Crystal, Space group, System, Functional, Remark, Specific surface energy [J m⁻²]
Au₄Ag₃Al (110) surface, "P4/mmm, tetragonal", 6.3 Å film, PET-OMat-S (machine-learned potential), -, 0.80
In₈Al (100) surface, "I4/mmm, tetragonal", 5.1 Å film, HISS, doubtful: it includes the strain energy of another functional's geometry, 0.49
Cd₃S₂Te (100) surface, "Imm2, orthorhombic", 8.5 Å film, MACE-MPA-0 (machine-learned potential), -, 0.22
La2Ag2O5, C2/m, "(100) surface, 18.4 Å film", PBEsol, -, 0.61
Hf₄ZnInC₂ (11-20) surface, "P-6m2, hexagonal", 6.5 Å film, HSE06, doubtful: it includes the strain energy of another functional's geometry, 2.22
Ag₂Cu₃ (100) surface, "P4/mmm, tetragonal", 9.8 Å film, WC, doubtful: it includes the strain energy of another functional's geometry, 1.57
Mo₂Cr (0001) surface, "P-3m1, trigonal", 5.3 Å film, SOGGA, -, 3.39
Pd3Ag4, Immm, "(010) surface, 9.9 Å film", r²SCAN, -, 1.38
Ti₃Mo₂Pt (110) surface, "P4/mmm, tetragonal", 8.9 Å film, LDA, doubtful: it includes the strain energy of another functional's geometry, 2.59
Fe₄ZnGa (110) surface, "C2/m, monoclinic", 10.5 Å film, HSE06, doubtful: it includes the strain energy of another functional's geometry, 1.78
lead(II) selenide (10-10) surface, "P6₃/mmc, hexagonal", 7.3 Å film, PET-OMAD-S (machine-learned potential), -, 0.31
WRu₂Ga (110) surface, "P4/mmm, tetragonal", 4.2 Å film, r2SCAN+SOC, -, 2.32